{"formula": "CsErTe2", "sg": "R-3m, #166", "xc": "a model fitted to full electron-phonon transport (PBEsol, on bands fitted to HSE06's)", "peak directionally averaged thermoelectric power factor for holes, predicted by a model fit to full matrix elements [μW/(cm K²)]": 6.6}